Computed values

MoWPt₄ [C2/m, no. 12]
functional: WC
calculated electronic band gap: 0.00 eV

Na2PtF6 [P-3m1]
functional: rev-vdW-DF2
E_f: -2.07 eV/atom

Au₉ZnGa₂ [P4/mmm, no. 123]
functional: DFT-LDA
power reflection coefficient at 589 nm: 63.68 %
index of refraction n for 589 nm light: 1.626
imaginary refractive index (589 nm): 3.318
index of refraction n for 193 nm light: 1.623
imaginary refractive index (193 nm): 1.690

BeHg₃S₄ [P4̄3m, no. 215], +1.2% isotropic strain within the (001) plane
functional: HSE
mean atomic volume: 22.7 Å^3/atom

Mo₂Nb₂CN [P3m1, no. 156]
functional: GGA-PBEsol
E_f: -0.48 eV/atom

NaLiWO₄ [I4̄, no. 82]
functional: PET-OMat-S (machine-learned potential)
mean atomic volume: 17.0 Å^3/atom

MgTiF6 [P-31c], +3% uniaxial strain along [0001]
functional: HSE
lattice constant a: 4.993 Å
unit-cell edge length c: 9.477 Å
density ρ: 3.022 g/cm^3
average nearest-neighbor distance: 1.891 Å
shortest center-to-vertex distance in the Mg coordination polyhedron: 2.011 Å
longest Mg bond length in the first coordination shell: 2.011 Å

CuInSi₂O₆ [R3, no. 146], +0.5% isotropic strain within the (0001) plane
functional: GGA-PBEsol
remark: doubtful: the gap is so narrow that the bands may be inverted
hole effective mass mh* harmonically averaged over directions: 3.841 m_e

Zn3Cd2S2Te3 [Cm]
functional: GGA-PBEsol
hole effective mass mh* harmonically averaged over directions: 0.368 m_e

A15 Nb₃Si, biaxially strained by +2.4% in the (111) plane, cell otherwise fixed
functional: r²SCAN
average nearest-neighbor distance: 2.664 Å
shortest center-to-vertex distance in the Nb coordination polyhedron: 2.589 Å
longest Nb bond length in the first coordination shell: 3.232 Å

TiPt₂S₂Se₄ [P3̄m1, no. 164], +1% isotropic strain within the (0001) plane
functional: GFN1-xTB (tight binding)
remark: doubtful: it relaxed to a cell whose proportions differ from the given one's by over 8%
DOS within ~0.2 eV of EF: 1.190 states/eV per atom
strain energy per atom: 0.907 meV per atom
average of the two in-plane principal stresses (tension taken as positive): 0.925 GPa

OII-hafnium dioxide, uniaxial strain ∥ [010]: +2%
functional: SCAN
median photon energy hν for optical transitions: 9.352 eV